* Ta2CTe2 in P-3m1: HSE06 computed energy gap 0.00 eV
* YMn2AsN in Cmcm: r2SCAN orbital-resolved DOS at E_F for Y 4d (eV⁻¹ per Y atom) 0.34, orbital-resolved DOS at E_F for Mn 3d (eV⁻¹ per Mn atom) 0.63, orbital-resolved DOS at E_F for As 4s (eV⁻¹ per As atom) 0.012, orbital-resolved DOS at E_F for As 4p (eV⁻¹ per As atom) 0.14, orbital-resolved DOS at E_F for N 2p (eV⁻¹ per N atom) 0.070
* CsH2I3 in P-1: r²SCAN+rVV10 cesium 5p occupation number per atom 6.0, DOS-weighted average of E − E_VBM over occupied Cs 5p states -7.48 eV, hydrogen 1s occupation number per atom 0.7, DOS-weighted average of E − E_VBM over occupied H 1s states -4.63 eV, iodine 5p occupation number per atom 5.3, DOS-weighted average of E − E_VBM over occupied I 5p states -1.25 eV
* Na3Ca3AlAs4 in P6_3mc: r²SCAN+rVV10 modulus of elasticity in shear 24.0 GPa, modulus of elasticity 60.4 GPa, ν 0.26, ρ 3.15 g/cc, modulus of hydrostatic compression 41.7 GPa, Ranganathan–Ostoja-Starzewski anisotropy index 0.10
* C16H32Co3N6O16S2 in P-1: r²SCAN+rVV10 computed smallest valence-to-conduction band separation at the same k-point 1.86 eV
* CoRh4Pt in P4/mmm: r²SCAN + SOC orbital moment of Co for c-axis magnetisation 0.095 μ_B, m_L(Co) with spins along the a direction 0.087 μ_B
* Ba4Bi3ZnO12 in Im-3m: r2SCAN ε_2^inter(3 eV) 2.5, ε_2^inter(5 eV) 1.9
* MgIrSn3 in C2/m: r2SCAN iridium 5d occupation number per atom 8.3, occupied Ir 5d band centre relative to E_F -2.82 eV, tin 5s occupation number per atom 1.5, occupied Sn 5s band centre relative to E_F -7.19 eV, tin 5p occupation number per atom 2.7, occupied Sn 5p band centre relative to E_F -3.22 eV
* Ba2Gd(CO3)2F3 in Pbcn: r2SCAN carbon 2p occupation number per atom 1.4, DOS-weighted average of E − E_VBM over occupied C 2p states -5.64 eV, oxygen 2p occupation number per atom 4.8, DOS-weighted average of E − E_VBM over occupied O 2p states -2.85 eV, fluorine 2p occupation number per atom 5.7, DOS-weighted average of E − E_VBM over occupied F 2p states -2.92 eV
* Cr3SBr4Cl3 in P3m1: HSE06 computed smallest valence-to-conduction band separation at the same k-point 2.84 eV
* MnIr3Al4 in Pmmm: r2SCAN ρλ along the worst axis 26.9 ×10⁻¹⁶ Ω m², transport spin polarisation -6 %
* MgCrF5 in P2_1/c: r²SCAN+U Bader partial charge averaged over Mg sites 1.81 e, Bader partial charge averaged over Cr sites 2.09 e, Bader partial charge averaged over F sites -0.78 e